Relaxed structures from a DFT study of these cases:
- a C vacancy with added H near the interface of nitrided SiO2 on the polar faces of 4H-SiC
- a C vacancy near the interface of nitrided SiO2 on the polar faces of 4H-SiC

They can include metastable forms and reference structures, such as a clean host or a free molecule. Learned potentials proposed many of the starting structures, and made any amorphous part.

A periodic cell (C82H4N13O62Si122, charge -2, net moment 1 μB), relaxed in r2SCAN:
283
Lattice="11.0972 0 0 -0.4268 11.089 0 -0.4669 -0.38 26.8402" pbc="T T T"
C 7.97 0.714 0.529
C 2.01 2.073 0.703
C 3.272 7.302 0.689
C 0.194 7.964 0.678
C 10.113 2.953 0.783
C 1.2 5.075 0.846
C 6.324 6.532 0.752
N 4.989 1.391 0.905
N 8.358 8.799 0.873
N 5.39 9.577 0.852
N 2.434 10.263 0.925
N 10.527 10.984 0.879
N 7.077 3.624 0.952
N 4.177 4.3 0.956
N 9.234 5.841 0.988
Si 9.712 1.147 1.3
Si 6.663 1.917 1.341
Si 5.011 7.867 1.285
Si 1.98 8.565 1.328
Si 10.029 9.303 1.291
Si 7.087 10.018 1.252
Si 1.56 0.337 1.355
Si 3.743 2.603 1.356
Si 0.748 3.35 1.414
Si 8.758 4.152 1.422
Si 5.825 4.792 1.431
Si 2.929 5.529 1.422
Si 8.032 7.091 1.402
Si 4.123 10.771 1.356
Si -0.174 6.266 1.458
C 1.561 0.393 3.231
C 9.662 1.147 3.192
C 6.693 1.87 3.224
C 3.698 2.607 3.241
C 4.977 7.788 3.192
C 1.977 8.51 3.216
C 10.108 9.253 3.194
C 7.112 10.042 3.173
C 4.127 10.747 3.234
C 0.73 3.354 3.27
C 8.812 4.104 3.28
C 5.839 4.844 3.29
C 2.868 5.579 3.28
C -0.136 6.303 3.299
C 7.963 7.072 3.268
Si 8.82 10.501 3.843
Si 6.262 0.155 3.874
Si 3.273 0.885 3.881
Si 0.278 1.624 3.864
Si 8.388 2.368 3.881
Si 5.413 3.104 3.893
Si 2.438 3.844 3.905
Si 10.528 4.579 3.91
Si 7.54 5.343 3.92
Si 4.567 6.078 3.908
Si 1.574 6.798 3.902
Si 9.673 7.552 3.901
Si 6.683 8.312 3.864
Si 3.694 9.021 3.865
Si 0.704 9.752 3.865
C 0.271 1.634 5.732
C 0.708 9.751 5.747
C 8.819 10.492 5.74
C 6.263 0.152 5.766
C 3.276 0.891 5.759
C 8.392 2.366 5.763
C 5.422 3.109 5.771
C 2.434 3.85 5.778
C 10.525 4.589 5.776
C 7.54 5.34 5.793
C 4.564 6.079 5.789
C 1.569 6.799 5.779
C 9.67 7.548 5.775
C 6.678 8.297 5.766
C 3.694 9.019 5.763
Si 1.552 0.401 6.359
Si 9.673 1.127 6.384
Si 6.692 1.872 6.418
Si 3.719 2.615 6.399
Si 0.712 3.357 6.384
Si 8.816 4.096 6.403
Si 5.837 4.838 6.425
Si 2.858 5.577 6.419
Si -0.147 6.317 6.407
Si 7.964 7.064 6.423
Si 4.975 7.802 6.429
Si 1.985 8.523 6.415
Si 10.103 9.267 6.407
Si 7.113 10.014 6.415
Si 4.126 10.748 6.41
C 1.537 0.419 8.192
C 9.672 1.121 8.246
C 0.712 3.368 8.242
C 6.693 1.872 8.3
C 3.733 2.622 8.26
C 8.813 4.098 8.267
C 5.836 4.836 8.307
C 2.862 5.579 8.293
C -0.153 6.319 8.275
C 7.965 7.058 8.308
C 4.972 7.798 8.318
C 1.979 8.516 8.289
C 10.107 9.26 8.279
C 7.111 10.007 8.303
C 4.125 10.749 8.29
Si 2.016 2.119 8.825
Si -0.135 -0.101 8.933
Si 7.984 0.642 8.945
Si 10.088 2.844 8.856
Si 7.121 3.599 8.939
Si 1.143 5.111 8.889
Si 9.251 5.811 8.934
Si 2.368 10.282 8.884
Si 4.984 1.377 8.955
Si 4.131 4.337 8.954
Si 6.256 6.564 8.954
Si 3.26 7.306 8.972
Si 0.275 8.029 8.962
Si 8.407 8.787 8.954
Si 5.394 9.523 8.971
C 2.077 2.248 10.647
C 10.099 2.836 10.701
C -0.144 -0.152 10.759
C 8.004 0.646 10.836
C 5.026 1.403 10.85
C 7.14 3.604 10.829
C 1.147 5.137 10.751
C 9.245 5.783 10.83
C 6.26 6.556 10.845
C 8.407 8.767 10.845
C 4.151 4.334 10.862
C 3.264 7.267 10.878
C 0.223 7.96 10.866
C 5.406 9.51 10.872
H 1.631 1.357 11.108
Si 1.947 10.551 11.11
Si 0.728 3.38 11.153
Si 9.792 1.106 11.422
Si 8.866 4.048 11.431
Si 7.981 7.047 11.443
Si 6.721 1.878 11.454
Si 3.71 2.6 11.484
Si 5.862 4.827 11.477
Si 2.839 5.537 11.496
Si -0.156 6.263 11.495
Si 4.967 7.774 11.505
Si 10.139 9.3 11.474
Si 7.129 10.009 11.467
Si 1.905 8.394 11.602
Si 4.149 10.789 11.571
C 0.756 3.281 12.876
C 9.761 1.151 13.325
C 6.708 1.871 13.332
C 8.912 4.033 13.349
C 8.005 7.041 13.314
C 3.694 2.579 13.41
C 5.908 4.819 13.389
C 2.831 5.481 13.433
C 4.974 7.715 13.427
C 10.141 9.292 13.412
C 7.138 10.002 13.364
C -0.131 6.222 13.45
C 1.959 8.415 13.492
C 4.171 10.703 13.48
C 1.597 0.395 13.927
Si 0.416 1.774 13.933
Si 8.449 2.335 13.915
Si 2.219 3.712 13.901
Si -0.356 4.347 13.896
Si 7.667 5.308 13.919
Si 8.852 10.541 13.947
Si 6.29 0.146 13.997
Si 5.435 3.11 13.993
Si 4.557 5.953 14.046
Si 9.692 7.566 13.967
Si 6.71 8.256 13.975
Si 3.684 8.96 13.984
Si 3.316 0.858 14.141
Si 1.56 6.675 14.127
Si 0.735 9.752 14.172
C 0.735 3.337 15.196
O 7.929 5.412 15.549
H 6.721 8.242 15.459
O 8.47 2.193 15.568
O 3.504 8.852 15.62
O 8.631 10.726 15.6
N 6.402 0.418 15.747
O 4.567 5.681 15.699
N 9.516 7.711 15.697
O 3.755 1.002 15.752
N 5.456 3.122 15.767
N 1.623 6.675 15.919
N 0.746 9.304 15.926
Si 8.025 0.759 16.202
Si 5.179 1.489 16.34
H 0.724 3.337 16.287
Si 2.14 8.323 16.327
Si 8.978 6.261 16.437
Si 5.021 4.493 16.721
O 10.319 5.361 16.763
Si -0.613 8.678 16.758
Si 0.59 6.156 17.212
O 8.034 0.882 17.793
O 3.906 3.915 17.809
O 6.095 5.163 17.757
O 8.222 6.728 17.767
O 0.001 7.572 17.803
O 2.617 8.264 17.864
O 9.74 9.594 17.887
O 5.056 1.572 17.973
Si 6.867 6.342 18.528
Si 4.028 2.586 18.736
O 1.144 5.566 18.655
O 5.964 7.683 18.684
O 0.29 0.598 18.815
O 2.572 1.907 18.92
Si 10.01 10.428 19.228
Si 7.657 0.389 19.268
O 2.066 10.344 19.333
O 6.057 10.346 19.308
Si 2.485 8.784 19.361
Si 1.749 0.679 19.52
Si 5.552 8.847 19.726
O 9.023 -0.241 19.834
O 7.411 5.826 19.961
Si 0.673 6.342 20.031
O 3.967 8.781 20.014
O 7.407 1.727 20.147
O 10.128 6.217 20.148
O 1.455 7.786 20.139
O 4.582 2.855 20.232
O -0.374 9.776 20.577
Si 8.786 5.526 20.758
O 8.908 3.896 20.87
O 1.458 0.826 21.131
O 6.256 8.459 21.127
Si 7.904 2.709 21.341
O 1.165 5.609 21.406
Si 5.103 2.631 21.735
Si 0.22 10.668 21.812
O 6.532 3.381 21.909
O 5.402 1.081 22.134
O 8.557 6.133 22.233
O 7.601 10.43 22.181
O 8.641 1.846 22.505
Si 6.603 9.211 22.494
O 10.539 0.078 22.75
O 3.972 3.133 22.764
O 1.257 9.905 22.802
Si 8.983 0.341 23.001
Si 1.269 5.78 22.999
O 5.292 9.813 23.216
O 2.319 6.929 23.434
Si 5.269 0.241 23.511
Si 7.71 6.612 23.496
O 7.31 8.164 23.458
O 1.813 4.383 23.581
O 6.379 5.702 23.663
O -0.123 6.137 23.729
O 3.714 0.229 23.874
Si 3.171 3.669 24.049
Si 2.026 10.365 24.157
O 8.645 0.025 24.573
O 6.148 0.863 24.742
O 4.569 7.324 24.658
O 4.187 4.687 24.789
Si 5.279 5.873 24.825
O 8.614 6.545 24.814
Si 2.973 7.529 24.777
O 2.562 9.065 24.927
O 1.489 0.14 25.113
O 2.641 2.53 25.065
Si 10.106 6.061 25.094
O -0.066 2.171 25.193
O 8.255 2.377 25.331
O 9.962 4.476 25.442
Si 7.599 0.869 25.503
Si 1.407 1.66 25.678
Si 9.719 2.919 25.812
O 2.522 6.707 26.107
O -0.301 7.161 26.104
O 6.113 5.896 26.197
H 0.784 4.705 26.596

A periodic cell (C82H4N13O62Si122, charge -3), relaxed in r2SCAN:
283
Lattice="11.0972 0 0 -0.4268 11.089 0 -0.4669 -0.38 26.8402" pbc="T T T"
C 7.969 0.715 0.53
C 2.006 2.075 0.707
C 3.271 7.304 0.694
C 0.192 7.967 0.682
C 10.11 2.958 0.786
C 1.199 5.077 0.847
C 6.322 6.536 0.756
N 4.986 1.395 0.904
N 8.356 8.803 0.874
N 5.387 9.579 0.852
N 2.433 10.265 0.925
N 10.526 10.986 0.881
N 7.072 3.626 0.95
N 4.174 4.302 0.957
N 9.232 5.843 0.986
Si 9.709 1.152 1.304
Si 6.663 1.918 1.347
Si 5.009 7.871 1.291
Si 1.978 8.567 1.333
Si 10.028 9.305 1.297
Si 7.083 10.023 1.257
Si 1.559 0.337 1.362
Si 3.741 2.605 1.361
Si 0.745 3.354 1.418
Si 8.756 4.153 1.427
Si 5.823 4.794 1.435
Si 2.926 5.533 1.427
Si 8.032 7.095 1.406
Si 4.124 10.774 1.363
Si -0.175 6.267 1.463
C 1.56 0.396 3.235
C 9.661 1.149 3.194
C 6.692 1.874 3.225
C 3.696 2.609 3.243
C 4.976 7.791 3.196
C 1.976 8.513 3.219
C 10.107 9.254 3.196
C 7.112 10.045 3.174
C 4.127 10.749 3.238
C 0.728 3.356 3.273
C 8.81 4.107 3.283
C 5.837 4.847 3.291
C 2.866 5.581 3.283
C -0.138 6.306 3.301
C 7.96 7.074 3.269
Si 8.821 10.502 3.847
Si 6.261 0.158 3.875
Si 3.272 0.886 3.885
Si 0.278 1.625 3.869
Si 8.386 2.372 3.88
Si 5.411 3.107 3.895
Si 2.438 3.846 3.909
Si 10.525 4.583 3.912
Si 7.538 5.346 3.922
Si 4.565 6.079 3.911
Si 1.572 6.801 3.903
Si 9.671 7.554 3.904
Si 6.684 8.315 3.868
Si 3.692 9.025 3.869
Si 0.704 9.755 3.87
C 0.272 1.634 5.735
C 8.821 10.495 5.742
C 6.264 0.153 5.766
C 3.277 0.891 5.763
C 8.39 2.369 5.762
C 5.421 3.111 5.772
C 2.432 3.851 5.78
C 10.524 4.591 5.777
C 7.539 5.342 5.794
C 4.563 6.081 5.791
C 1.57 6.802 5.781
C 9.67 7.55 5.777
C 6.678 8.299 5.769
C 3.695 9.02 5.766
C 0.71 9.752 5.751
Si 1.553 0.4 6.373
Si 9.672 1.132 6.386
Si 6.692 1.874 6.42
Si 3.718 2.615 6.402
Si 0.71 3.358 6.388
Si 8.815 4.099 6.405
Si 5.836 4.839 6.428
Si 2.857 5.578 6.423
Si -0.146 6.32 6.411
Si 7.964 7.067 6.427
Si 4.976 7.804 6.434
Si 1.987 8.526 6.422
Si 10.105 9.27 6.412
Si 7.115 10.017 6.419
Si 4.128 10.749 6.416
C 1.539 0.414 8.204
C 9.668 1.131 8.242
C 0.709 3.371 8.243
C 6.691 1.875 8.3
C 3.73 2.621 8.261
C 8.81 4.103 8.268
C 5.833 4.837 8.309
C 2.862 5.578 8.296
C -0.152 6.322 8.278
C 7.965 7.061 8.31
C 4.975 7.798 8.32
C 1.984 8.516 8.292
C 10.11 9.262 8.279
C 7.116 10.01 8.305
C 4.132 10.748 8.29
Si 2.011 2.119 8.829
Si -0.147 -0.094 8.944
Si 10.084 2.848 8.857
Si 7.118 3.601 8.941
Si 1.142 5.111 8.894
Si 9.251 5.816 8.937
Si 2.382 10.278 8.915
Si 7.983 0.647 8.95
Si 4.982 1.374 8.957
Si 4.128 4.332 8.958
Si 6.257 6.564 8.957
Si 3.261 7.305 8.977
Si 0.281 8.036 8.966
Si 8.414 8.792 8.962
Si 5.401 9.524 8.976
C 2.058 2.259 10.646
C 10.862 -0.142 10.743
C 10.085 2.844 10.702
C 7.977 0.657 10.839
C 7.135 3.606 10.83
C 1.142 5.139 10.755
C 9.247 5.789 10.832
C 6.261 6.55 10.847
C 5.015 1.394 10.85
C 4.147 4.32 10.865
C 3.273 7.247 10.879
C 0.238 7.974 10.867
C 8.416 8.76 10.852
C 5.439 9.498 10.872
H 1.638 1.338 11.083
Si 1.999 10.556 11.134
Si 0.715 3.38 11.156
Si 9.76 1.113 11.418
Si 8.861 4.055 11.431
Si 7.981 7.048 11.444
Si 6.702 1.879 11.454
Si 3.694 2.582 11.483
Si 5.856 4.824 11.475
Si 2.839 5.529 11.494
Si -0.152 6.277 11.491
Si 4.972 7.771 11.501
Si 10.146 9.316 11.47
Si 7.141 10.008 11.465
Si 1.934 8.41 11.592
Si 4.167 10.756 11.562
C 0.745 3.285 12.881
C 9.748 1.159 13.326
C 6.698 1.876 13.335
C 8.003 7.044 13.317
C 3.683 2.577 13.414
C 8.904 4.04 13.351
C 5.901 4.82 13.391
C 2.828 5.482 13.434
C -0.135 6.23 13.448
C 4.974 7.716 13.426
C 10.141 9.299 13.415
C 7.139 10.006 13.367
C 1.959 8.421 13.495
C 4.17 10.703 13.488
Si 0.403 1.78 13.946
Si 8.44 2.341 13.914
Si 2.21 3.715 13.902
Si -0.362 4.357 13.895
Si 7.66 5.311 13.918
Si 8.852 10.548 13.945
Si 6.285 0.148 13.996
C 1.575 0.411 13.997
Si 5.424 3.11 13.989
Si 4.552 5.957 14.042
Si 9.691 7.573 13.963
Si 6.708 8.26 13.973
Si 3.683 8.962 13.983
Si 3.304 0.857 14.146
Si 1.558 6.681 14.119
Si 0.733 9.762 14.172
C 0.726 3.359 15.201
H 6.718 8.244 15.459
O 8.463 2.203 15.571
O 7.918 5.416 15.552
O 3.51 8.841 15.624
O 8.635 10.732 15.604
O 4.565 5.686 15.701
N 9.516 7.711 15.699
N 6.406 0.421 15.751
O 3.76 1.002 15.76
N 5.453 3.125 15.768
N 1.618 6.668 15.92
N 0.748 9.296 15.934
Si 8.027 0.765 16.198
Si 5.183 1.491 16.338
H 0.718 3.365 16.293
Si 2.141 8.315 16.321
Si 8.97 6.264 16.434
Si 5.016 4.495 16.716
O 10.305 5.361 16.776
Si -0.61 8.673 16.758
Si 0.584 6.152 17.209
O 8.04 0.887 17.793
O 3.901 3.918 17.811
O 6.087 5.163 17.762
O 8.213 6.734 17.766
O -0.003 7.566 17.811
O 2.617 8.254 17.863
O 9.74 9.587 17.891
O 5.062 1.577 17.976
Si 6.86 6.344 18.524
Si 4.027 2.587 18.731
O 1.138 5.561 18.658
O 5.955 7.684 18.686
O 0.283 0.601 18.817
O 2.571 1.904 18.915
Si 10.006 10.427 19.227
Si 7.655 0.391 19.262
O 2.057 10.341 19.325
O 6.054 10.349 19.304
Si 2.481 8.781 19.354
Si 1.746 0.679 19.513
Si 5.545 8.851 19.724
O 9.017 -0.243 19.834
O 7.404 5.83 19.961
Si 0.666 6.345 20.027
O 3.96 8.788 20.014
O 7.403 1.726 20.145
O 10.12 6.221 20.149
O 1.452 7.787 20.139
O 4.572 2.854 20.233
O -0.378 9.78 20.58
Si 8.778 5.528 20.756
O 8.901 3.897 20.866
O 1.459 0.828 21.125
O 6.25 8.466 21.125
Si 7.898 2.709 21.338
O 1.155 5.615 21.405
Si 5.096 2.631 21.734
Si 0.219 10.675 21.811
O 6.526 3.383 21.904
O 5.401 1.083 22.135
O 8.55 6.129 22.233
O 7.604 10.429 22.181
O 8.634 1.848 22.502
Si 6.602 9.213 22.493
O 10.538 0.089 22.747
O 3.967 3.133 22.765
O 1.255 9.912 22.801
Si 8.98 0.345 23.004
Si 1.259 5.783 23
O 5.293 9.817 23.217
O 2.306 6.935 23.435
Si 5.271 0.245 23.515
Si 7.705 6.609 23.499
O 7.307 8.161 23.453
O 1.809 4.386 23.574
O 6.375 5.701 23.664
O -0.132 6.136 23.73
O 3.714 0.233 23.873
Si 3.165 3.671 24.049
Si 2.025 10.371 24.159
O 8.642 0.026 24.572
O 4.562 7.325 24.639
O 6.152 0.867 24.741
O 4.181 4.689 24.785
Si 5.272 5.876 24.826
O 8.61 6.545 24.814
Si 2.968 7.531 24.778
O 2.561 9.069 24.922
O 1.487 0.146 25.111
O 2.632 2.532 25.062
Si 10.102 6.061 25.101
O -0.071 2.17 25.191
O 8.257 2.377 25.329
O 9.959 4.474 25.438
Si 7.601 0.87 25.513
Si 1.401 1.663 25.687
Si 9.718 2.919 25.82
O 2.524 6.711 26.108
O -0.303 7.163 26.103
O 6.104 5.907 26.196
H 0.783 4.706 26.598

A periodic cell (C82H4N13O62Si122, charge -1), relaxed in r2SCAN:
283
Lattice="11.0972 0 0 -0.4268 11.089 0 -0.4669 -0.38 26.8402" pbc="T T T"
C 7.971 0.711 0.529
C 2.012 2.07 0.702
C 3.273 7.299 0.687
C 0.194 7.961 0.677
C 10.114 2.95 0.783
C 1.202 5.073 0.846
C 6.326 6.528 0.751
N 4.99 1.388 0.907
N 8.358 8.796 0.875
N 5.391 9.575 0.854
N 2.435 10.261 0.926
N 10.528 10.982 0.881
N 7.078 3.62 0.956
N 4.179 4.298 0.958
N 9.234 5.837 0.992
Si 7.088 10.017 1.248
Si 1.561 0.335 1.349
Si 9.712 1.145 1.296
Si 6.665 1.913 1.339
Si 5.012 7.865 1.278
Si 1.98 8.563 1.323
Si 10.03 9.3 1.286
Si 3.744 2.601 1.351
Si 0.75 3.347 1.409
Si 8.76 4.148 1.42
Si 5.827 4.789 1.429
Si 2.93 5.527 1.417
Si 8.033 7.088 1.399
Si 4.125 10.768 1.351
Si -0.173 6.263 1.454
C 1.561 0.391 3.231
C 9.663 1.144 3.192
C 6.694 1.867 3.228
C 3.7 2.606 3.241
C 4.978 7.786 3.192
C 1.978 8.508 3.215
C 10.108 9.25 3.194
C 7.112 10.039 3.175
C 4.128 10.744 3.234
C 0.731 3.351 3.269
C 8.814 4.099 3.283
C 5.841 4.842 3.291
C 2.869 5.577 3.28
C -0.135 6.301 3.299
C 7.964 7.069 3.27
Si 8.82 10.498 3.838
Si 6.261 0.151 3.872
Si 3.275 0.884 3.873
Si 0.278 1.623 3.857
Si 8.39 2.363 3.879
Si 5.415 3.102 3.889
Si 2.44 3.842 3.899
Si 10.529 4.575 3.905
Si 7.542 5.34 3.916
Si 4.568 6.076 3.902
Si 1.575 6.796 3.896
Si 9.674 7.55 3.896
Si 6.683 8.309 3.859
Si 3.694 9.019 3.859
Si 0.704 9.749 3.858
C 0.271 1.633 5.73
C 0.707 9.749 5.746
C 8.818 10.489 5.743
C 6.259 0.149 5.771
C 3.278 0.892 5.756
C 8.396 2.36 5.77
C 5.426 3.107 5.773
C 2.436 3.849 5.778
C 10.528 4.585 5.776
C 7.544 5.336 5.794
C 4.566 6.077 5.789
C 1.569 6.797 5.778
C 9.671 7.546 5.776
C 6.677 8.293 5.767
C 3.692 9.018 5.764
Si 1.554 0.402 6.338
Si 9.677 1.12 6.382
Si 6.694 1.868 6.415
Si 3.722 2.616 6.392
Si 0.716 3.355 6.378
Si 8.819 4.091 6.398
Si 5.84 4.837 6.42
Si 2.86 5.577 6.412
Si -0.146 6.313 6.399
Si 7.964 7.061 6.417
Si 4.975 7.801 6.423
Si 1.983 8.52 6.405
Si 10.102 9.264 6.4
Si 7.109 10.01 6.41
Si 4.12 10.747 6.407
C 1.54 0.426 8.175
C 0.719 3.365 8.244
C 9.685 1.107 8.259
C 6.698 1.867 8.304
C 3.737 2.626 8.261
C 8.819 4.089 8.268
C 5.841 4.837 8.307
C 2.864 5.582 8.292
C -0.154 6.312 8.271
C 7.967 7.054 8.308
C 4.97 7.799 8.317
C 1.971 8.514 8.288
C 10.105 9.258 8.284
C 7.103 10.005 8.306
C 4.108 10.751 8.302
Si 2.025 2.119 8.818
Si -0.105 -0.111 8.909
Si 7.991 0.635 8.939
Si 10.096 2.839 8.854
Si 7.124 3.597 8.935
Si 4.136 4.345 8.947
Si 1.147 5.111 8.881
Si 9.252 5.804 8.931
Si 6.256 6.567 8.95
Si 8.398 8.784 8.944
Si 2.342 10.281 8.869
Si 4.986 1.38 8.95
Si 3.257 7.31 8.963
Si 0.269 8.015 8.956
Si 5.378 9.525 8.966
C 2.11 2.242 10.649
C 10.122 2.825 10.702
C 1.156 5.136 10.746
C 8.056 0.629 10.835
C 5.04 1.415 10.849
C 7.148 3.602 10.828
C 9.244 5.773 10.83
C 6.259 6.573 10.844
C 8.398 8.784 10.84
C -0.374 10.909 10.791
C 4.159 4.36 10.858
C 3.249 7.3 10.876
C 0.203 7.931 10.866
C 5.341 9.537 10.872
Si 0.747 3.386 11.146
Si 1.759 10.581 11.107
H 1.651 1.412 11.188
Si 9.851 1.102 11.435
Si 8.873 4.038 11.433
Si 7.984 7.047 11.443
Si 6.75 1.876 11.454
Si 3.739 2.632 11.482
Si 5.874 4.837 11.478
Si 2.839 5.553 11.498
Si -0.161 6.239 11.5
Si 4.956 7.785 11.509
Si 10.135 9.264 11.485
Si 7.106 10.016 11.47
Si 1.867 8.392 11.609
Si 4.086 10.846 11.583
C 0.771 3.275 12.869
C 9.78 1.137 13.326
C 6.72 1.865 13.327
C 8.921 4.022 13.349
C 8.009 7.037 13.311
C 3.708 2.582 13.401
C 5.917 4.818 13.389
C 2.836 5.48 13.434
C 4.973 7.715 13.429
C 10.14 9.28 13.409
C 7.133 9.998 13.36
C -0.127 6.208 13.456
C 1.957 8.406 13.486
C 4.164 10.705 13.467
C 1.625 0.367 13.805
Si 0.432 1.765 13.914
Si 8.458 2.326 13.916
Si 2.233 3.708 13.897
Si -0.348 4.332 13.899
Si 7.677 5.302 13.921
Si 8.848 10.528 13.949
Si 6.289 0.145 13.994
Si 5.45 3.11 13.997
Si 9.693 7.553 13.974
Si 6.711 8.249 13.978
Si 3.682 8.957 13.983
Si 3.331 0.861 14.125
Si 4.563 5.95 14.051
Si 1.565 6.669 14.136
Si 0.739 9.733 14.165
C 0.751 3.3 15.191
O 7.946 5.407 15.545
H 6.723 8.239 15.46
O 8.473 2.176 15.563
O 3.496 8.872 15.613
O 8.618 10.715 15.594
N 6.386 0.414 15.737
O 3.734 1.005 15.736
O 4.57 5.675 15.698
N 9.517 7.713 15.695
N 5.455 3.115 15.765
N 1.63 6.69 15.919
N 0.741 9.322 15.914
Si 8.011 0.748 16.206
Si 5.162 1.485 16.339
H 0.738 3.289 16.28
Si 2.138 8.339 16.334
Si 8.989 6.258 16.442
Si 5.027 4.49 16.728
O 10.339 5.364 16.747
Si -0.618 8.689 16.756
Si 0.599 6.167 17.219
O 6.108 5.162 17.748
O 8.015 0.873 17.791
O 3.911 3.912 17.808
O 8.232 6.722 17.767
O 0.006 7.585 17.792
O 2.613 8.29 17.864
O 9.736 9.604 17.879
O 5.036 1.561 17.966
Si 6.876 6.339 18.534
Si 4.026 2.586 18.745
O 1.152 5.577 18.655
O 5.975 7.68 18.681
O 0.301 0.593 18.806
O 2.567 1.916 18.928
Si 10.015 10.431 19.228
Si 7.655 0.388 19.277
O 6.059 10.341 19.313
Si 2.49 8.791 19.373
O 2.081 10.355 19.351
Si 1.75 0.684 19.532
Si 5.559 8.84 19.731
O 9.028 -0.234 19.829
O 7.42 5.818 19.961
Si 0.679 6.342 20.042
O 3.973 8.768 20.013
O 7.41 1.73 20.145
O 10.135 6.214 20.145
O 1.456 7.789 20.136
O 4.593 2.853 20.231
O -0.37 9.775 20.572
Si 8.794 5.523 20.764
O 8.916 3.894 20.874
O 1.445 0.831 21.137
O 6.263 8.449 21.129
Si 7.91 2.708 21.345
O 1.175 5.608 21.409
Si 5.109 2.63 21.739
Si 0.219 10.664 21.816
O 6.538 3.381 21.912
O 5.407 1.079 22.133
O 8.562 6.136 22.234
O 7.597 10.428 22.175
O 8.646 1.84 22.504
Si 6.604 9.207 22.495
O 10.536 0.062 22.754
O 3.975 3.132 22.762
O 1.261 9.901 22.798
Si 8.981 0.334 23.001
Si 1.276 5.776 23.004
O 5.29 9.808 23.214
O 2.328 6.925 23.435
Si 5.269 0.237 23.509
Si 7.713 6.613 23.498
O 7.314 8.165 23.462
O 1.816 4.379 23.585
O 6.382 5.703 23.663
O -0.117 6.135 23.73
O 3.713 0.227 23.87
Si 3.176 3.666 24.05
Si 2.028 10.361 24.155
O 8.641 0.019 24.572
O 6.145 0.859 24.744
O 4.574 7.322 24.672
O 4.191 4.683 24.791
Si 5.283 5.869 24.825
O 8.616 6.542 24.816
Si 2.978 7.527 24.779
O 2.564 9.062 24.929
O 1.491 0.136 25.113
O 2.646 2.526 25.068
Si 10.109 6.059 25.091
O -0.065 2.168 25.193
O 8.255 2.374 25.332
O 9.965 4.474 25.446
Si 7.597 0.866 25.499
Si 1.409 1.657 25.673
Si 9.72 2.917 25.808
O 2.519 6.705 26.108
O -0.299 7.157 26.106
O 6.12 5.887 26.199
H 0.785 4.703 26.596
